## AgZn2InTe4 [No. 121]
r2SCAN+rVV10, an upper bound results
potential well depth ΔE of the polar state: 0.0 meV per atom
ferroelectric switching barrier: 0.0 meV per atom

## AgHg2BS4 [Pmn21]
r2SCAN, an upper bound results
potential well depth ΔE of the polar state: 154.8 meV per atom
ferroelectric switching barrier: 154.8 meV per atom

## BiTeO4 [Cc]
r2SCAN+rVV10, an upper bound results
potential well depth ΔE of the polar state: 240.8 meV per atom

## ordered Mg0.2Zn0.8Se [No. 36]
r2SCAN, an upper bound results
potential well depth ΔE of the polar state: 167.3 meV per atom
ferroelectric switching barrier: 167.3 meV per atom